{"compound": "SmInSe2", "space_group": "R-3m", "method": "r²SCAN+rVV10", "density [g cm⁻³]": 6.02}